Calculated properties

| crystal | symmetry | case | theory | remark | ΔE<sub>sub</sub> [eV] |
|---|---|---|---|---|---|
| lithium iron phosphide (LiFeP) | #129 | copper on the iron site (Cu<sub>Fe</sub>), 1 in 8 | BLYP | doubtful: it includes the strain energy of another functional's geometry | 0.80 |
| zinc-blende ZnS | F-43m | Cl substituting for S, 1 in 16 | SevenNet-0 (machine-learned potential) | - | 0.07 |
| As<sub>2</sub>In<sub>6</sub>P<sub>3</sub>Sb | #156 | sulfur on the arsenic site (S<sub>As</sub>) (site 2 of 2), 1 in 6 | PET-OMat-S+D3(BJ) (machine-learned potential) | - | -0.59 |
| B20 ruthenium monosilicide | - | germanium on the silicon site (Ge<sub>Si</sub>), 1 in 16 | GGA-PBE | doubtful: it includes the strain energy of another functional's geometry | 0.83 |
| Ta2WRu | P4/mmm | Mo substituting for Ta, 1 in 16 | PET-OMAD-S (machine-learned potential) | - | 0.80 |
| magnesium monoxide | #139 | phosphorus on the oxygen site (P<sub>O</sub>), under -1.2% of biaxial strain in the (001) plane, 1 in 16 | GGA-PBE | - | 9.92 |
| AlTaO4 | C2/m | N substituting for O (site 1 of 4), 1 in 24 | GGA-PBEsol | - | 5.10 |
| Ge3Si3N8 | Pm | Al substituting for Ge (site 3 of 3), 1 in 6 | WC | doubtful: it includes the strain energy of another functional's geometry | -1.43 |